Simulation summary

α-cristobalite SiO2(101) surface with a single-silanol density of 4.9 nm⁻², reaction O-SiMe3* + H2O2 → O-SiMe2(OMe)* + H2O (oxidant's insertion; following O-H* + SiMe3(NMe2) → O-SiMe3* + HNMe2; the grafted Si is bonded to one O of the surface), 1.63 nm² simulation cell; r2SCAN+rVV10; product-state bond length of the newly formed Si–O bond: 1.63 Å; product-state bond length of the newly formed C–O bond: 1.42 Å